Q: What does r2SCAN meta-GGA give for HgSiN2 [I-42d, No. 122]?
A: The density is 8.718 g/cm³, the mean distance to the nearest neighbour is 1.896 Å, the lattice constant a is 4.854 Å, the lattice constant c is 8.301 Å and the mean distance from the Hg site to its 4 nearest neighbours is 2.347 Å.